Calculated properties

| Compound | Space group | System | Functional | Remark | Eb(solute–vacancy), with Eb > 0 for attraction [eV] |
|---|---|---|---|---|---|
| OsAl | Pm-3m | Sc migration by the vacancy mechanism, on Al's site, paired with a vacancy of Al | RPBE on r2SCAN geometries | not checked against measurements; in the lowest pair an atom of Os has filled the Al vacancy and left its own site empty | 0.22 |
| IrAl | Pm-3m | vacancy-mediated migration of antimony, substitutional on the Ir site, paired with V_Ir | RPBE on r2SCAN geometries | not checked against measurements; may not be converged with the cell's size | 0.26 |